First-principles data

compound  symmetry  system  functional  remark  defect formation energy [eV]
Zr4NbC5  R-3m  neutral C vacancy (site 2 of 3), 30-atom cell, from the pure elements  HSE  doubtful: it includes the strain energy of another functional's geometry  0.9
Sc5Pd4Si6  C2/m  neutral O interstitial, 30-atom cell, from the pure elements  SevenNet-l3i5 (machine-learned potential)  -  -3.0
BaInPt$_4$  F$\bar{4}$3m  neutral indium-on-platinum antisite defect, 24 atoms per supercell, pure elements as reference  HSE  doubtful: it includes the strain energy of another functional's geometry  0.2
Al$_5$As$_3$InSb$_3$  P3m1  neutral aluminum-on-antimony antisite defect (site 3 of 3), 36 atoms per supercell, pure elements as reference  LDA  doubtful: it includes the strain energy of another functional's geometry  2.4
BaCu$_2$Si  Pmmn  neutral copper interstitial, 32 atoms per supercell, pure elements as reference  r2SCAN+D3(BJ)+SOC  doubtful: it includes the strain energy of another functional's geometry  1.5
In$_2$Se$_6$Ta$_3$  C2  neutral indium-on-tantalum antisite defect (site 2 of 2), 33 atoms per supercell, pure elements as reference  HSE  doubtful: it includes the strain energy of another functional's geometry  3.1
Sc3Hf2ZrN6  C2/m  neutral N vacancy (site 2 of 2), 36-atom cell, from the pure elements  PET-OMat-S (machine-learned potential)  -  4.0
CaCuGe$_2$Pt  I$\bar{4}$m2  neutral missing germanium atom, 25 atoms per supercell, pure elements as reference  r²SCAN  -  1.7
Ba$_3$FeO$_9$Sn$_2$  P$\bar{3}$m1  neutral oxygen interstitial, 30 atoms per supercell, pure elements as reference  SOGGA  doubtful: it includes the strain energy of another functional's geometry  1.1
HInKSb  R3m  neutral missing antimony atom, 52 atoms per supercell, pure elements as reference  MACE-MPA-0+D3(BJ) (machine-learned potential)  -  1.8
LaTl5S4  P-1  neutral S vacancy (next to 2 La and 4 Tl), 30-atom cell, from the pure elements  GGA-PBEsol  -  2.7
Ag$_9$Al$_2$Sn  P4/mmm  neutral missing silver atom (site 1 of 4), 24 atoms per supercell, pure elements as reference  HSE  doubtful: it includes the strain energy of another functional's geometry  0.7